First-principles data

orthorhombic AuAg4Sn(010) [Amm2, orthorhombic], film thickness 9.2 Å
functional: GGA-PBEsol
surface energy: 0.93 J/m^2

K2HgGeSe4 [I-42m], (100) surface, 7.9 Å film
functional: HISS
remark: doubtful: it includes the strain energy of another functional's geometry
surface energy: 0.18 J/m^2